* Ir3Mn [I4/mmm]: r²SCAN lowest formation energy of an AB + BA antisite defect pair 0.47 eV